Bi₃Rb₃Te₂SSe₃ (No. 8) by optB88-vdW (remark: doubtful) -> directionally averaged hole effective mass (harmonic mean) 0.773 mₑ
InRbO₂ (No. 166) by r2SCAN+D4 (remark: doubtful) -> directionally averaged hole effective mass (harmonic mean) 1.352 mₑ
GaCsH₂ (No. 63) by PBEsol -> directionally averaged hole effective mass (harmonic mean) 0.238 mₑ, G_H 7.27 GPa, Young's modulus E in the Hill approximation 19.37 GPa, ν_VRH 0.332, longitudinal sound speed in the polycrystalline material 2.700 km/s
AlInS₂ (No. 15) by HSE06 (remark: doubtful) -> directionally averaged hole effective mass (harmonic mean) 0.406 mₑ
AlNaCs₂Br₃F₃ (No. 42) by LDA (remark: doubtful) -> directionally averaged hole effective mass (harmonic mean) 1.010 mₑ
Zn₃PbS₃Te (No. 156) by BEEF-vdW -> directionally averaged hole effective mass (harmonic mean) 0.362 mₑ
Sc₃Na₂KSe₆ (No. 8) by PBEsol -> directionally averaged hole effective mass (harmonic mean) 0.395 mₑ, G_H 24.28 GPa, Young's modulus E in the Hill approximation 61.66 GPa, highest Γ-point phonon frequency of the simulation cell 287.0 1/cm, energy of mixing ΔE_mix (reference states: KScSe₂ and NaScSe₂, both in space group R3m) 10.25 meV per atom, ν_VRH 0.270
GaAlIn₂B₂N₆ (No. 1) by r2SCAN -> directionally averaged hole effective mass (harmonic mean) 1.607 mₑ
AlSc₂Y₃N₆ (No. 123) by HLE17 -> directionally averaged hole effective mass (harmonic mean) 0.414 mₑ
InAlBaO₄ (No. 173) by LDA (remark: doubtful) -> directionally averaged hole effective mass (harmonic mean) 2.636 mₑ
AlGaPSb (No. 26) by r2SCAN -> directionally averaged hole effective mass (harmonic mean) 0.247 mₑ
Au₂KRbSeS (No. 38) by PBEsol+SOC -> directionally averaged hole effective mass (harmonic mean) 0.820 mₑ
Cd₂Mg₂SeS₃ (No. 25) by r2SCAN -> directionally averaged hole effective mass (harmonic mean) 0.506 mₑ, highest Γ-point phonon frequency of the simulation cell 281.7 1/cm, energy of mixing ΔE_mix (reference states: MgCdS₂ and MgCdSe₂, both in space group Pmmn) 12.90 meV per atom
Cd₃HgS₃Se (No. 160) by PBEsol+D3(BJ) (remark: doubtful: the gap is so narrow that the bands may be inverted) -> directionally averaged hole effective mass (harmonic mean) 0.114 mₑ
LiRhSe2 (R3m) by TASK -> directionally averaged hole effective mass (harmonic mean) 1.536 mₑ
CdTlSbCl₆ (No. 149) by r2SCAN -> directionally averaged hole effective mass (harmonic mean) 1.750 mₑ
Mg2In2S2Se3 (P-3m1) by rVV10 -> directionally averaged hole effective mass (harmonic mean) 0.416 mₑ, G_H 16.80 GPa, Young's modulus E in the Hill approximation 43.94 GPa, single-crystal elastic constant C11 75.84 GPa, single-crystal elastic constant C12 31.49 GPa
SnPb₂S₂Te (No. 164) by SCAN (remark: doubtful) -> directionally averaged hole effective mass (harmonic mean) 0.094 mₑ
CsNO2 (Imm2) by mBJ (remark: doubtful) -> directionally averaged hole effective mass (harmonic mean) 5.438 mₑ
LaGeNO₂ (No. 74) by BLYP (remark: doubtful) -> directionally averaged hole effective mass (harmonic mean) 0.899 mₑ
AuAlS2 (R-3m) by MS-PBEl -> directionally averaged hole effective mass (harmonic mean) 0.641 mₑ
Mg₈SeSTe₆ (No. 6) by TPSS (remark: doubtful) -> directionally averaged hole effective mass (harmonic mean) 0.571 mₑ
K2ThIBr5 (Cm) by rVV10 (remark: doubtful) -> directionally averaged hole effective mass (harmonic mean) 1.713 mₑ
KBaBi (F-43m) by r2SCAN+D4 (remark: doubtful) -> directionally averaged hole effective mass (harmonic mean) 1.109 mₑ